Crystal	Case	Method	Remark	Hf 4f7/2 binding energy (referenced to the vacuum level of the adsorbate-free surface, calibrated to one measured line) [eV]
HfO₂(-111) (monoclinic, fluorinated, F coverage 18.3 nm⁻²)	surface Hf atom (bonded to 3 O and 4 F, and to O of the adsorbate; 2.1 Å below the adsorbate-free surface's top heavy atom) beside intact adsorbed hexafluoroacetylacetone (enol), coverage 0.76 per nm²	PBEsol ΔSCF on r²SCAN+rVV10 geometries	its lab check passed, but had no case like this; the surface is metastable, as it has a lower form; its calibration, in a metal, may not carry over; a bond of the surface opens; less sure for a transition metal in a compound	24.33